Simulation summary

- Mg2Rh (space group I4/mmm): OFR2 density 5.07 g/cm³, states at Fermi level 0.31 per eV per atom